Simulation summary

Task: estimate the r2SCAN+rVV10 result for the removal of one surface atom as SiF3(g) on initially clean Si(111)-(2×2) adatom–rest-atom surface after adsorption of 11.7 F atoms per nm² (1.53 nm² slab cell) (remark: not checked against measurements; a rebuilt layer, which a real surface needn't reach; an upper bound).
Answer: energy cost of removal at the easiest site found, with any ligands abstracted from the surface 3.14 eV

Task: estimate the r2SCAN+rVV10 + harmonic transition-state theory on rescaled rev-vdW-DF2 geometries and vibrations result for inward transport of atomic fluorine at the NiSi₂ (111) facet terminated by silicon (initial state: most stable surface site, final state: most stable subsurface site down to 2.58 Å, moving atom: the most weakly adsorbed of 3 F per cell (5.9 nm⁻²), others remain adsorbed) (remark: not checked against measurements; a whole plane shifted sideways, so it may depend on the slab's size; the saddle leads to a state with another adatom moved).
Answer: log10 of the rate coefficient in 1/s at 200 °C -36.5, log10 of the rate coefficient in 1/s at 300 °C -28.0 and log10 of the rate coefficient in 1/s at 400 °C -22.1

Task: estimate the DD-PBE0 on HSE06 geometries result for Tc_{C} in diamond (C) (charge +1, spin 1, about Td symmetry, nucleus: Tc with 12 C at 1.84 to 2.58 Å, part of the defect and with the most spin) (remark: not checked against measurements).
Answer: quadrupole coupling constant C_Q of ⁹⁹Tc 0.00 MHz

Task: estimate the r2SCAN result for an In atom (bonded to 5 O; 3.97 Å from the defect) at an O vacancy (charge +2; the missing O was bonded to 4 Zn; nearest metals Zn at 1.5 Å, Zn at 1.9 Å, Zn at 2.8 Å, Zn at 2.9 Å and Zn at 3.0 Å) in amorphous oxide of In and Zn in the atomic ratio 1:3 (remark: not checked against measurements; a learned potential made the glass; includes a lasting rearrangement of the glass; without the cell's charged background, about 0.2 eV higher per unit of positive charge; with the core hole its sign may differ).
Answer: initial-state In 1s core-level binding energy shift relative to the In average in the defect-free film -0.04 eV and initial-state In 1s core-level binding energy shift relative to the same atom in the defect-free structure -0.02 eV

Q: What does r2SCAN with half a core hole give for an O atom (neighbours In at 2.14 Å (which has 5 O), In at 2.15 Å (4 O), In at 2.16 Å (4 O); 1.53 Å from the defect) at an O vacancy (charge +2; the missing O was bonded to 4 In; nearest metals In at 1.7 Å, In at 2.5 Å, In at 2.7 Å, In at 2.7 Å and Zn at 3.5 Å) in amorphous oxide of In and Zn in the atomic ratio 1:1 (convolved with a 1 eV broadening function, energies calibrated on the observed peak of ZnO) (remark: such values missed their lab check; a learned potential made the glass; the structure isn't a minimum in HSE06)?
A: The E_onset (O K-edge, σ = 0.25 Mb) is 530.84 eV, the absorption-weighted mean photon energy ⟨E⟩ at the O K edge from 528 to 548 eV is 537.94 eV, the X-ray absorption peak energy E_p (O K edge, 1st of 3 peaks) is 532.4 eV, the O K-edge photoabsorption peak location (no. 2 of 3) is 537.5 eV and the E_peak (O K-edge absorption, peak 3 of 3) is 547.1 eV.

Task: estimate the CCSD(T)//PBE0-D3(BJ) result for the gas-phase reaction Si(OMe)3(O2CH) → Si(OMe)3 + O2CH (remark: not checked against measurements; a large T1 diagnostic; the program warned about an electronic state).
Answer: bond-breaking enthalpy at 298 K 542.5 kJ mol⁻¹

Task: estimate the rev-vdW-DF2 result for the band of the Si-O stretch of OH bonded to Si (mixed with the bend of OH bonded to Si; motion of the slab's own bonds; 8 modes per cell) at the reacting site after the step O-MoOCl3* + H2O → O-MoOCl2(OH)* + HCl (earlier: MoOCl4 binds at O-H and loses Cl as HCl) on OH-terminated α-cristobalite SiO₂(101) with 4.9 single Si-OH groups per nm² (1.6 nm² per periodic cell) (remark: not checked against measurements; the product may have lower forms).
Answer: infrared intensity I_⊥ (per cell, field perpendicular to the surface plane) 250 km/mol

Task: estimate the r2SCAN result for Fe at the bcc Mo Σ5 (210)[001] symmetric tilt GB (solute on the Mo site 0.5 Å away from the interface plane, boundary area of 0.89 nm² per solute atom) (remark: this method missed its lab check).
Answer: ΔE_seg (bulk Mo substitutional reference, negative = exothermic segregation) -0.60 eV

Task: estimate the ωB97M-V//ωB97X-D3(BJ) result for gaseous AsMe2(NEt2) (name: (diethylamino)dimethylarsine).
Answer: change in cation energy upon geometry optimization from the neutral structure -0.68 eV

Q: What does RPBE on r2SCAN geometries give for Sn diffusing by the vacancy mechanism in TiSi₂ (space group Cmcm) (on the Si site, paired with a V_Si, axes a < c < b, rich limits from the pure elements or spontaneous vacancy formation, competing phases ignored) (remark: the same calculation in r2SCAN missed its lab check; diffusion in real samples may be far faster)?
A: The Q with thermal equilibrium vacancies (Ti-rich limit) is 0.48 eV and the Q with thermal equilibrium vacancies (Si-rich limit) is 1.17 eV.

Task: estimate the PBEsol on r2SCAN geometries result for Be migration by the vacancy mechanism in TiAl3 (space group I4/mmm) (on Al's site, paired with a vacancy of Al, rich limits set by the pure elements or spontaneous vacancies, ignoring other compounds) (remark: the same calculation in r2SCAN missed its lab check; diffusion in real samples may be far faster).
Answer: Q with thermal equilibrium vacancies (Ti-rich limit) 3.05 eV and Q with thermal equilibrium vacancies (Al-rich limit) 3.59 eV

Task: estimate the vdW-DF2 result for WF₆ adsorbed on clean tetragonal W₂N(001) (β-Mo₂N type) (coverage 0.68 × 10¹⁴ cm⁻², molecular state) (remark: partly dissociated, with a bond stretched by over 18%; the surface is metastable, as it has a lower form).
Answer: d(W_ads–W_surf), shortest 2.67 angstrom

Q: What does r2SCAN give for a Ga atom (bonded to 4 O at 1.84 to 1.90 Å) (the lower in coupling of 2 such) in amorphous oxide with a metal composition of In:Ga:Zn = 2:3:1 (defect-free, melt-quenched sample 6) (remark: such values missed their lab check; a learned potential made the glass)?
A: The ⁷¹Ga quadrupole coupling constant (C_Q) is 8.7 MHz and the quadrupole asymmetry parameter η is 0.33.

Task: estimate the BEEF-vdW + harmonic transition-state theory on rescaled rev-vdW-DF2 geometries and vibrations result for F out-diffusion at the Ni-terminated δ-Ni₂Si(100) surface (axes b < a < c, weakest-bound atom of a 9.6 F atoms/nm² adlayer (5 per cell), rest left on the surface, from its most stable site within 2.15 Å below the surface to its most stable surface site) (remark: not checked against measurements; the layer reconstructs the surface, and other reconstructions may be lower; a whole plane shifted sideways, so it may depend on the slab's size; the saddle leads to a state with another adatom moved).
Answer: log10 of the rate coefficient in 1/s at 200 °C 10.6, log10 of the rate coefficient in 1/s at 300 °C 11.0 and log10 of the rate coefficient in 1/s at 400 °C 11.2

Q: What does r2SCAN with HSE06 band edges give for Ir_{La} in hexagonal La₂O₃ (under the most favourable growth conditions for the dopant, Δμ_Ir = 0 eV and Δμ_La = -6.75 eV relative to the elemental phases) (remark: not checked against measurements)?
A: The E_f(q = +4, E_F = E_VBM) is -3.93 eV, the E_f(q = +3, E_F = E_VBM) is -3.45 eV, the E_f(q = +2, E_F = E_VBM) is -1.83 eV, the E_f(q = +1, E_F = E_VBM) is 0.01 eV, the E_f(q = 0, E_F = E_VBM) is 1.98 eV and the E_f(q = -1, E_F = E_VBM) is 4.67 eV.

Task: estimate the LAK on r2SCAN geometries result for an O atom (bonded to 2 In and 1 Zn; 2.96 Å from the defect) at interstitial H (charge -1; as H on metal; nearest metals In at 1.8 Å, Zn at 1.9 Å, In at 2.8 Å, Zn at 2.9 Å and In at 2.9 Å) in amorphous oxide of In and Zn in the atomic ratio 5:1 (remark: such values missed their lab check; a learned potential made the glass; usually not the lowest form at this charge).
Answer: ¹⁷O NMR quadrupolar coupling parameter C_Q 4.61 MHz

Q: What does HSE06 give for C_{O} in monoclinic ZrO₂ (O sublattice position coordinated by 3 Zr atoms, mean separation 2.09 Å, total spin magnetization 2 μB (charge state +2), 1 μB (charge state +1), metastable state of the +1 defect) (remark: one charge is never the lowest (negative U); the spin is unsure; from an extrapolated curve; such barriers missed their lab check, and real ones can be far lower)?
A: The electron capture barrier E_b (classical, CCD, initial charge state q = +2) is 0.43 eV.

Task: estimate the HSE06 result for the (C_{O}–Cl_{O}) defect complex in monoclinic Ga₂O₃ (charge 0, spin 1/2, on the O site with 3 Ga at a mean 1.91 Å and the O site with 4 Ga at a mean 2.01 Å, about Cs symmetry, nucleus: O with 4 Ga at 1.86 to 2.14 Å, 2.79 Å from the atom with the most spin, mean of 2 alike) (remark: this charge is never the stable one).
Answer: PAW-sphere p spin population of the atom 0.025 electrons

Q: What does r2SCAN+rVV10 give for the reaction N-H* + InCl3 → N-InCl2* + HCl (first ligand exchange) on β-Si3N4(0001) with 6.0 NH2 and 6.0 NH per nm² (1.50 nm² cell)?
A: The ΔZPE‡ relative to the adsorbed pre-reaction complex is -0.11 eV, the ZPE(TS) − ZPE(separated reactants) is -0.05 eV, the ZPE correction to the pre-reaction adsorption energy is 0.06 eV and the zero-point contribution to the reaction energy, with reactants and products each at infinite separation is -0.15 eV.

Task: estimate the r2SCAN result for an O atom (bonded to 1 In and 2 Ga at 1.84 to 2.33 Å) in amorphous In-Ga oxide (In:Ga = 1:5) (defect-free, quenched sample 3) (remark: such values missed their lab check; a learned potential made the glass).
Answer: ¹⁷O NMR quadrupolar coupling parameter C_Q 5.43 MHz and quadrupole asymmetry parameter η 0.30

Task: estimate the r2SCAN+rVV10 result for the removal of one surface atom as SiH3(g) on initially bare 4H-SiC(112̄0) after adsorption of 29.8 H per nm² (1.07 nm² slab cell) (remark: not checked against measurements; a rebuilt layer, which a real surface needn't reach; an upper bound).
Answer: energy cost of removal at the easiest site found, with any ligands abstracted from the surface 3.75 eV

Task: estimate the r2SCAN+rVV10 result for a free-standing (101) slab of tetragonal (P42/nmc) ZrO₂ with 6 cation layers (indices based on a 3.6 × 3.6 × 5.2 Å unit cell, no adsorbates, 1 Ca_Zr + 1 V_O per 45 Å² cell, dopants at the slab center) (remark: not checked against measurements; the doped film is only metastable; includes a rearrangement of a face).
Answer: E_sol(Ca) per Ca, rocksalt CaO absorbed, monoclinic ZrO₂ expelled 0.237 eV per Ca and magnitude of the doping-induced change in the vacuum-level step 0.29 eV

Q: What does r2SCAN-D4/SMD//B3LYP-D4 give for the aqueous cleavage of the Si-N bond of Si(OPO(OH)2)(OH)2-NHSiH3 (a cluster model of nitride in phosphoric acid) by HF with HCl (3 extra explicit H2O, [preassociated etchant] = 1 M, associative mechanism) (remark: this method missed its lab check)?
A: The ΔG of the reactant complex vs. separated reactants (25 °C) is -24.3 kJ mol⁻¹, the first transition-state free energy with respect to infinitely separated reactants (silicon–fluorine bond formation and hydrogen transfer, 25 °C) is -13.5 kJ mol⁻¹, the Gibbs energy of the addition intermediate at 25 °C measured from the isolated reactants is -61.8 kJ mol⁻¹, the G_rel(TS2) at 25 °C (Si–N bond rupture, isolated reactants = 0) is -42.4 kJ mol⁻¹ and the relative Gibbs energy of the post-reaction complex (25 °C, separated reactants as zero) is -93.4 kJ mol⁻¹.

Task: estimate the LAK on r2SCAN geometries result for an O atom (bonded to 4 In; 2.98 Å from the defect) at an O vacancy holding two H (charge 0; as two H on metals; the missing O was bonded to 3 In; nearest metals In at 2.2 Å, In at 2.3 Å, In at 2.4 Å, In at 3.2 Å and In at 3.2 Å) in In₂O₃ in the amorphous phase (remark: such values missed their lab check; a learned potential made the glass).
Answer: ¹⁷O NMR quadrupolar coupling parameter C_Q 3.37 MHz

Task: estimate the r2SCAN-D4//ωB97X-D3(BJ) result for the gas-phase dissociative ionization e⁻ + CoCp(CO)(thf) → Co(CO)(thf)⁺ + Cp + 2 e⁻ (thf: tetrahydrofuran) (remark: not checked against measurements; the double hybrid and the other functionals disagree; a ground state's spin is unsure).
Answer: thermochemical reaction threshold ΔE(0 K) 8.86 eV

Q: What does r2SCAN give for an O atom (bonded to 1 In and 3 Zn; 2.75 Å from the defect) at an O vacancy (charge 0; the missing O was bonded to 1 Ga and 3 Zn; nearest metals Ga at 1.6 Å, Zn at 1.6 Å, Zn at 2.1 Å, Zn at 2.4 Å and Ga at 3.4 Å) in amorphous oxide with a metal composition of In:Ga:Zn = 1:3:6 (remark: not checked against measurements; a learned potential made the glass; with the core hole its sign may differ)?
A: The initial-state O 1s core-level binding energy shift relative to the O average in the defect-free film is 0.48 eV and the initial-state O 1s core-level binding energy shift relative to the same atom in the defect-free structure is 0.17 eV.

Q: What does RPBE give for a single Sn adatom on bare TiC(100) (remark: the same calculation in r2SCAN+rVV10 missed its lab check on barriers)?
A: The adatom migration barrier for hopping in the most favorable direction is 0.080 eV.

Task: estimate the ωB97M-V//ωB97X-D3(BJ) result for the gas-phase dissociation Sb(SMe)3⁻ → Sb(SMe)2 + SMe⁻ (remark: not checked against measurements).
Answer: ΔE of dissociation at 0 K 1.37 eV

Task: estimate the r2SCAN result for substitutional nitrogen (N_O) with additional hydrogen near the a-SiO₂/a-InGaZnO₄ heterointerface (distance from interface 2 into the amorphous InGaZnO₄: 6.3 Å) (remark: one site in one model; not checked against measurements).
Answer: hydrogen binding energy with respect to interstitial H 6.0 Å into amorphous InGaZnO₄ (positive = bound), Fermi level at the conduction-band minimum of amorphous InGaZnO₄ 0.95 eV

Q: What does PBE0-D3(BJ)//ωB97X-D3(BJ) give for the product complex of the gas-phase protolysis Al(CH3CH(CH3)O)(CH3)2 + CH3OH → Al(CH3O)(CH3)2 + CH3CH(CH3)OH (singlet spin state) (remark: not checked against measurements)?
A: The relative enthalpy at 298 K (vs. separated reactants) is -86.2 kJ mol⁻¹.

Q: What does r2SCAN+rVV10 on rev-vdW-DF2 geometries give for an ordered monolayer of the phosphonic acid C8H19O3P (R-PO(OH)2 → RPO3H* + ½ H2, R = octyl) on (111) face of bare nickel (3.85 molecules/nm², 1 per cell) (remark: this kind of calculation missed its lab check; such changes were mostly too negative)?
A: The work function change upon coating is -1.09 eV.

Q: What does harmonic transition-state theory on r2SCAN+rVV10//rev-vdW-DF2 give for the reaction Ru(PhEt)* + O* → Ru* + cyclo[C(CH2CH3)CH(O)CHCHCHCH]* on Ru(10-11) (PhEt: ethylbenzene) (remark: the same calculation in rev-vdW-DF2 missed its lab check on barriers; the saddle is only one stage's, and another may be higher; DFT didn't follow the whole path)?
A: The log10 k_fwd (s⁻¹ per site, unit coverages) at 200 °C is -13.0, the log10 k_fwd (s⁻¹ per site, unit coverages) at 300 °C is -8.6, the log10 k_fwd (s⁻¹ per site, unit coverages) at 400 °C is -5.5 and the base-10 logarithm of the per-site reverse rate constant in s⁻¹ at 300 °C and unit coverages is -0.9.